DFT results

r2SCAN+rVV10 run on (0001) surface of β-Si3N4 covered by 6.0 NH2 and 6.0 NH per nm², reaction N-H* + ZrCp(NMe2)3 → N-Zr(C5H5)(NMe2)2* + HNMe2 (first ligand exchange), slab model with a 1.50 nm² lateral cell finished: transition-state interatomic distance of the H–N bond made in the reaction = 1.27 Å, transition-state interatomic distance of the Zr–N bond made in the reaction = 2.55 Å, d(N–H) at the TS (bond cleaved) = 1.34 Å, d(Zr–N) at the TS (bond cleaved) = 2.29 Å, lower bound on the magnitude of the imaginary frequency at the transition state = 1167 1/cm
HSE run on α-GaN, interstitial Al atom (remark: a lower state may be missing; the host's gap may be too narrow; this method missed its lab check) finished: (+/3+) level relative to the valence band maximum = 2.46 eV, (+/3+) level's depth below the conduction band minimum = 0.76 eV
r²SCAN run on tetragonal N3 Nb4 (I4/mmm), Nb vacancy diffusion, host-atom diffusion (remark: not checked against measurements; activation energies built on it missed their lab check) finished: barrier to migration parallel to the (001) plane = 3.21 eV, upper bound on the barrier to 3D long-range migration, Em = 4.25 eV
RPBE//rev-vdW-DF2 run on surface reaction acac(ads) → CH3C(O)CHC(CH2)O(ads) + H(ads) on Mo(321), acac: acetylacetonate (remark: not checked against measurements) finished: ΔrE for separately adsorbed species = -0.47 eV
RPBE run on self-diffusion in bulk Rh (remark: the same calculation in r2SCAN missed its lab check) finished: migration barrier of the Rh vacancy = 1.74 eV, migration barrier of the Rh self-interstitial = 0.20 eV
r2SCAN with semicore states run on amorphous 3:1:2 indium-gallium-zinc oxide, O atom (bonded to 4 Zn at 1.91 to 2.21 Å), no defects, quench #1 (remark: such values missed their lab check; a learned potential made the glass; the sign means little, as η is near 1) finished: C_Q (e²qQ/h) of ¹⁷O = 2.22 MHz
ωB97M-V//ωB97X-D3(BJ) run on the gas-phase dissociation AlH3(CO)⁻ → AlH3⁻ + CO (remark: not checked against measurements) finished: dissociation energy at 0 K = 0.80 eV
TASK on r2SCAN geometries run on SnO2 (P42/mnm) heavily doped with Zr to 1.7×10²¹ cm⁻³ (6.25% substitution of Sn), periodically repeated neutral dopants, lattice constants fixed at the undoped r2SCAN values, no SOC (remark: not checked against measurements) finished: average energy of the resonant Zr d level in the conduction band (VBM = 0) = 5.94 eV, lower edge of the resonant Zr d level in the CB with respect to the VBM = 5.00 eV, upper edge of the Zr d level in the conduction band relative to the VBM = 6.86 eV, electron filling of the zirconium d level resonant with the conduction band = 0.0 %, percentage zirconium character of the resonant Zr d level in the conduction band = 60 %
PBEsol ΔSCF on r2SCAN+rVV10 geometries run on clean Cu(111), C atom (bonded to 3 H and C) of intact adsorbed Si(nPr)(OMe)3, adsorbate coverage of 0.67 per nm² (remark: not checked against measurements; the hole is probably overscreened in this small cell) finished: core-level C 1s binding-energy shift (relative to C bonded to 3 H and C in gaseous Si(nPr)(OMe)3, after adding the adsorbate-free surface's work function) = -0.57 eV
ωB97M-V//ωB97X-D3(BJ) run on gas-phase dissociative ionization e⁻ + P(iPr)Cl2 → P(iPr)Cl + Cl⁺ + 2 e⁻ (remark: not checked against measurements) finished: 0 K thermochemical limit for the reaction = 16.53 eV
RPBE//rev-vdW-DF2 run on the reaction TiBr4* + AlI2* → AlBrI2* + TiBr3* on Al-terminated γ-TiAl(110) (remark: may include the slab's own magnetism; further bonds break past the saddle) finished: Ea relative to separately adsorbed reactants = 0.42 eV
r²SCAN run on alpha-quartz SiO2, C at the Si position next to a Si-site vacancy, charge 0, C1 symmetry, local vibrational mode: the 3rd highest of 5, in a phonon gap (remark: may depend on the cell's size and k-points) finished: fraction of the mode's kinetic energy localized on the defect's C atom = 0.22, fractional contribution to the kinetic energy of the mode from one oxygen atom located 1.49 Å from the defect oxygen = 0.16, fractional contribution to the kinetic energy of the mode from one oxygen atom located 1.41 Å from the defect oxygen = 0.11, fraction of the mode's kinetic energy on one O atom 1.39 Å from the defect C atom = 0.06, fraction of the mode's kinetic energy on one O atom 1.36 Å from the defect C atom = 0.06, fraction of the mode's kinetic energy on one O atom 1.38 Å from the defect C atom = 0.06
GGA-PBEsol run on polar orthorhombic (Pca21) Hf0.5Zr0.5O2 with Ca on 3.12% of the cation sites and compensating vacancies on 1.56% of the O sites, (111) film at +2% biaxial strain, one quasi-random Zr16Hf15CaO63 cell, uniform polarization reversal with the polar and spacer layers swapping roles (remark: the same calculation in r2SCAN+rVV10 missed its lab check; another path to the same state is lower; real films switch at far lower fields) finished: intrinsic Ec from the steepest slope of the path (forward) = 12.7 MV/cm, homogeneous-switching coercive field from the path's steepest slope, backward = 12.2 MV/cm
r2SCAN+rVV10 run on Pca2₁ HfO2, (001)-oriented film, ε = 0% (biaxial), monodomain, x1 along the long cell axis, x3 along P referenced to fluorite (remark: not checked against measurements) finished: C11 = 414 GPa, C22 = 420 GPa, C33 = 408 GPa, C23 = 135 GPa, C13 = 121 GPa, C12 = 160 GPa
GGA-PBEsol run on Cr-substituted m-phase HfO2 (P21/c) with a Cr cation fraction of 18.8% and a compensating O-vacancy fraction of 4.69%, σ = 0, single SQS configuration, Hf26Cr6O61 (remark: not checked against measurements) finished: mean electronic dielectric constant = 5.34
transition-state theory on optB88-vdW//r2SCAN+rVV10 run on O-Mo(NMe2)3* on amorphous Al2O3 (7.2 OH nm⁻²) formed from Mo(NMe2)4 and O-H* by HNMe2 elimination, reaction Mo(NMe2)3* + H2 → MoH(NMe2)2* + HNMe2, cell footprint 1.11 nm², gas pressure set to 10 Pa (remark: not checked against measurements; a spin crossing wasn't calculated; a structure isn't fully relaxed; its electronic state is in doubt; one patch of a glass that a learned potential made; the path was followed in a higher electronic state; the precursor's own reaction is doubtful; the slab has a lower form) finished: Arrhenius Ea of the reaction from the adsorbed state at 250 °C = 0.58 eV, base-10 logarithm of the unimolecular rate constant from the adsorbed state in s⁻¹ at 250 °C = 6.0
HSE06 on r2SCAN geometries run on amorphous 1:1:4 indium-gallium-zinc oxide, Ga atom (neighbours O at 1.83, 1.86, 1.87 and 1.90 Å; nearest metal In at 3.08 Å; 2.41 Å from the defect) at interstitial H (charge +1; as a hydroxyl; nearest metals Ga at 2.4 Å, Zn at 2.6 Å, In at 2.6 Å, Ga at 3.1 Å and Ga at 3.5 Å) (remark: such values missed their lab check; a learned potential made the glass; the sign means little, as η is near 1) finished: ⁷¹Ga quadrupole coupling C_Q (eQV_zz/h) = -16.6 MHz, EFG asymmetry parameter η = 0.95
ωB97M-V/SMD//B3LYP-D4 run on HF2⁻-induced splitting of SiH2(OH)-SnH3 (SiGeSn model cluster) at its Si–Sn bond under aqueous conditions, microsolvated by 3 additional H2O, c(etchant) = 1 mol/L, direct path without an adduct (remark: this method missed its lab check) finished: free energy of the pre-reaction complex with respect to the isolated reactants at 25 °C = 20.8 kJ mol⁻¹, Gibbs energy of the first transition state relative to the separated reactants (Si-F forms, Si-Sn breaks and 2 H transfers, 25 °C) = 57.5 kJ/mol, Gibbs energy of the first intermediate relative to the separated reactants (with the bond broken and a new group on the center, 25 °C) = -8.9 kJ/mol, ΔG(separated reactants → TS2) for Si–F bond formation with transfer of H at 25 °C = 10.1 kJ mol⁻¹, Gibbs free energy of the second intermediate (bond cleaved, new group on the central atom) relative to the separated reactants at 25 °C = -8.0 kJ mol⁻¹, free energy of the third intermediate, with the bond cleaved and a new group attached to the centre, with respect to the isolated reactants at 25 °C = -21.5 kJ mol⁻¹
HSE run on interstitial H atom in the vicinity of the a-HfO2/a-In3GaZn2O8 interface, d = 3.0 Å from interface 1 into a-In3GaZn2O8, bonding: 1 O (q = +1), 1 Ga + 1 In (q = -1) (remark: one site in one model; a metastable level; the glass itself may hold the carrier; this method missed its lab check) finished: trap energy ET − EV for the 0/-1 transition, with respect to the a-In3GaZn2O8 valence band = 1.42 eV, thermodynamic transition level (0/-1), energy below the conduction band minimum of amorphous In3GaZn2O8 = 0.84 eV, trap energy ET − EV for the 0/-1 transition, with respect to the a-HfO2 valence band = 1.72 eV, thermodynamic transition level (0/-1), energy below the conduction band minimum of amorphous HfO2 = 3.83 eV
optB88-vdW//rev-vdW-DF2 run on adsorbed CCCCC on Ru(0001) (remark: the same calculation in rev-vdW-DF2 missed its lab check) finished: reaction energy of formation from gaseous CH4 and gaseous H2 = 7.62 eV
PBE0-D3(BJ)//ωB97X-D3(BJ) run on gaseous IrOCl4, name: tetrachlorooxoiridium (remark: not checked against measurements; lacks the spin-orbit correction) finished: vertical ionization energy = 10.31 eV
ωB97M(2)//PBE0-D3(BJ) run on gaseous MoOCl4, 10 Pa in 100 Pa N2 (remark: not checked against measurements) finished: log₁₀ of the equilibrium monomer fraction on a formula-unit basis at 100 °C = 0.0, log₁₀ of the equilibrium monomer fraction on a formula-unit basis at 200 °C = 0.0, log₁₀ of the equilibrium monomer fraction on a formula-unit basis at 300 °C = 0.0, log₁₀ of the equilibrium monomer fraction on a formula-unit basis at 400 °C = 0.0
HSE run on diamond cubic Si, C substitutional next to an interstitial Co atom, charge 0, spin 1/2, about C2v symmetry, nucleus: Si with 4 Si at 2.36 to 2.44 Å, 4.7 Å from the atom with the most spin, mean of 2 alike (remark: the isotropic part lacks core polarization) finished: ²⁹Si isotropic hf coupling (Axx + Ayy + Azz)/3 = 8.73 MHz, silicon-29 dipolar hyperfine coupling constant (A∥ − A_iso)/2 = -0.09 MHz
r2SCAN+rVV10 run on antipolar orthorhombic Pbca Hf0.5Zr0.5O2 with an antimony cation fraction of 12.5% and a compensating oxygen-vacancy concentration of 3.12% of O sites, σ = 0, single SQS configuration, Hf14Zr14Sb4O62 finished: average effective coordination number of Sb = 4.8, mean Sb bond length = 2.160 Å, average effective coordination number of Hf = 6.6, mean Hf bond length = 2.128 Å, average effective coordination number of Zr = 6.7, mean Zr bond length = 2.146 Å
r2SCAN+rVV10//rev-vdW-DF2 run on adsorbed Pt(CH3)2 on Pt(111) (remark: the same calculation in rev-vdW-DF2 missed its lab check) finished: formation energy with Pt(s), CH4(g) and H2(g) as reference states = 1.28 eV
ωB97M-V/SMD//B3LYP-D4 run on second transition state in the aqueous cleavage of the Si-O bond of Si(OH)-O at a bridgehead of the cage Si(OSiH2O)3SiH (a cluster model of SiO2) by HF2⁻, 3 further explicit waters, etchant at 1 mol/L, associative path; at this point: Si-O breaks and H transfer finished: Wiberg index of the scissile Si–O bond to the leaving group = 0.34, q_IAO(central Si) = 1.92 e, intrinsic atomic orbital (IAO) charge of the departing oxygen = -0.90 e
PBEsol + Boltzmann transport with electron-phonon scattering run on alpha-LiBi (remark: the same calculation in r2SCAN missed its lab check on Hall coefficients for a constant mean free path; so anisotropic that a polycrystal's value can lie far from the mean) finished: weak-field ordinary Hall coefficient at 295 K with the magnetic field along the a axis = 1.50 ×10⁻¹⁰ m³/C, low-field ordinary RH (295 K, H ∥ c) = 0.309 ×10⁻¹⁰ m³/C, ordinary ⟨RH⟩ (295 K, B → 0, orientation average) = 1.10 ×10⁻¹⁰ m³/C, phonon-limited Hall mobility at 295 K from direction-averaged transport coefficients = 12 cm²/(V s)
HSE run on ZrO2 in the polar orthorhombic Pca2_1 structure with Y replacing 12.5% and Ce replacing 6.25% of the cations, charge-balanced by vacancies on 3.12% of the O sites, σ = 0, single SQS configuration, Zr26Y4Ce2O62 (remark: not checked against measurements; the polar phase is strongly distorted) finished: mean electronic dielectric constant = 4.59
ωB97M-V//ωB97X-D3(BJ) run on unimolecular decomposition of the isolated CrO2(OH)2 cation to CrO2(OH) + OH⁺ (remark: not checked against measurements; unsure, as CCSD(T) disagrees; the double hybrid and the other functionals disagree) finished: dissociation energy at 0 K = 5.06 eV
HSE run on monoclinic Al7 B1 N8 (Cm), interstitial Zn atom, alloy with an ordered atomic arrangement finished: minimum Zn–N interatomic distance in charge state +2 = 1.91 Å, minimum Zn–B interatomic distance in charge state 0 = 1.90 Å
optB88-vdW//rev-vdW-DF2 run on adsorbed SiH on the silicon-terminated (210) surface of TiSi (indexed with b < c < a) (remark: the same calculation in rev-vdW-DF2 missed its lab check) finished: reaction energy of formation from gaseous SiH4 and gaseous H2 = -0.06 eV
r²SCAN run on amorphous In-Ga-Zn oxide (In:Ga:Zn = 3:1:1), Ga atom (neighbours O at 1.87, 1.90, 1.91 and 2.18 Å; H at 1.63 Å; nearest metal Zn at 2.98 Å; 1.63 Å from the defect) at an O vacancy holding one H (charge -1; as H on metal; the missing O was bonded to 3 In and 1 Ga; nearest metals Ga at 1.7 Å, In at 2.4 Å, In at 2.6 Å, In at 2.9 Å and In at 3.4 Å) (remark: not checked against measurements; a learned potential made the glass; it may ionize in a larger cell; metals trap two of the electrons, and in HSE06 such forms are almost never as stable as charge +1; includes a lasting rearrangement of the glass; without the cell's charged background, about 0.2 eV higher per unit of positive charge; with the core hole its sign may differ) finished: initial-state gallium 1s core-electron binding energy minus its mean value in the film without defects = 0.06 eV, initial-state contribution to the Ga 1s binding energy shift, referenced to the same atom with no defect present = -0.01 eV